Formula & Space group & Case & Theory & Remark & Result \\
\hline
Ta2NiSe7 & C2/m & electrons & r²SCAN + spin-orbit coupling & The undoped crystal's own electrons and holes change the coefficient by 10 μV/K or more up to 10²⁰ per cm³ at 300 K, up to 10²⁰ at 600 K and up to 10²¹ at 900 K, and the second set's often at heavier doping and lower temperature too. Those values, of which some even have their sign reversed, hang on the overlap, and on giving electrons and holes the same relaxation time. r2SCAN can close a real gap. HSE06 gives these bands no gap & S (300 K, doping 1e+20 cm⁻³) -7 uV/K \\
AlC$_{2}$Ta$_{3}$ MAX phase & - & holes & HSE06 + spin-orbit coupling & - & largest ratio of power factor to scattering time at room temperature 12 ×10¹⁰ W/(m K² s); largest ratio of power factor to scattering time at 600 K 32 ×10¹⁰ W/(m K² s); largest ratio of power factor to scattering time at 900 K 41 ×10¹⁰ W/(m K² s) \\
La$_{2}$O$_{7}$Si$_{2}$ & P2$_{1}$/c, no. 14 & holes & HSE06 + spin-orbit coupling & - & largest ratio of power factor to scattering time at room temperature 7.6 ×10¹⁰ W/(m K² s); largest ratio of power factor to scattering time at 600 K 15 ×10¹⁰ W/(m K² s); largest ratio of power factor to scattering time at 900 K 18 ×10¹⁰ W/(m K² s) \\
Ag$_{2}$CaCl$_{8}$Tl & P2/m, no. 10 & - & r²SCAN+rVV10 shifted to the HSE06 gap & - & theoretical maximum power conversion efficiency of a 0.5 μm thick solar cell from direct absorption 16.4 % \\
AuI$_{2}$K & R$\bar{3}$m, no. 166 & 197Au Mössbauer spectrum & r²SCAN+rVV10 & - & quadrupolar splitting for Au -4.05 mm/s; main component V$_{zz}$ of the EFG tensor at Au -38.2 ×10²¹ V/m²; EFG asymmetry parameter η at the Au site 0.00 \\
rhombohedral BiAlO3 & R3c & - & r2SCAN & - & m$_{pol}$ (holes) 6.7 m₀ \\
V4NiAuC2 & P-6m2 & - & r2SCAN & - & magnitude of e²qQ/h at the Au site 224 MHz; highest NQR transition frequency for Au 112 MHz; main component V$_{zz}$ of the EFG tensor at C 0.05 ×10²¹ V/m² \\
MnPtCuZn & F-43m & - & r²SCAN + spin-orbit coupling & - & Mn orbital moment for magnetization along [1 $\bar{1}$ 1] 0.014 μ_B; Pt orbital moment for magnetization along [1 $\bar{1}$ 1] 0.022 μ_B; Mn orbital moment for magnetization along [110] 0.024 μ_B \\
VAgAu4 & Pmmm & - & r²SCAN + spin-orbit coupling & - & vanadium orbital moment m$_{orb}$ for S ∥ c 0.035 μ_B; V orbital moment for magnetization along the b axis 0.005 μ_B \\
CuHg2GaS4 & I-4 & Cu on Ga's site & HSE06 & - & (-1/-2) double acceptor level above the valence band 0.82 eV; (-1/-2) double acceptor level below the conduction band 0.16 eV \\
Bi3SeS3 & P21/m & holes & HSE06 + spin-orbit coupling & - & S (300 K, doping 1e+21 cm⁻³) -8 uV/K \\
AuC$_{2}$SSc$_{4}$ & P$\bar{6}$m2, no. 187 & - & r2SCAN & - & average on-site plus induced spin moment μ$_{s}$ per Au 0.11 μ_B \\
non-crystalline Al$_{25}$Hf$_{12.5}$O$_{62.5}$ & - & Al-site Cu, site-to-site average & HSE06 & this method missed its lab check; a learned potential made the glass; only 1 of 6 sites gave a value & unrelaxed charge transition level from E$_{VBM}$, 0 → +1 in the 0 geometry -0.20 eV; vertical defect level below E$_{c}$, charge state 0 to +1 6.17 eV \\
CoNbRu & P6$_{3}$/mmc, no. 194 & - & r²SCAN + spin-orbit coupling & - & magnetocrystalline anisotropy energy per unit volume -0.72 MJ/m³; anisotropy energy E$_{ani}$ -0.18 meV per magnetic atom \\
La2Fe2P2N & C2/m & - & r²SCAN + spin-orbit coupling & - & orbital contribution to the Fe magnetic moment with spins oriented along [1 0.43 0.09] 0.068 μ_B; orbital contribution to the Fe magnetic moment with spins oriented along [0.02 1 0.24] 0.062 μ_B \\
6H SiC(0001)B/Hf$_{2}$N$_{2}$S(0001) interface & - & - & r²SCAN+rVV10 with HSE06 band edges & - & band offset VBM(SiC) − VBM(Hf$_{2}$N$_{2}$S) 0.87 eV; band offset CBM(SiC) − CBM(Hf$_{2}$N$_{2}$S) 2.03 eV \\